DFT results

* tetragonal Cu3 Ga4 Ir1 Y2 (space group #115): DFT (r2SCAN) interband part of Im ε(ω) at a photon energy of 0.5 eV 90, interband part of Im ε(ω) at a photon energy of 0.75 eV 61, interband part of Im ε(ω) at a photon energy of 1 eV 37, interband part of Im ε(ω) at a photon energy of 1.25 eV 25, interband part of Im ε(ω) at a photon energy of 1.5 eV 21, interband part of Im ε(ω) at a photon energy of 2 eV 13
* monoclinic Co2 Ni1 Zr8 (space group #12): DFT (r2SCAN) worst-axis ρ_0λ 33.6 ×10⁻¹⁶ Ω m²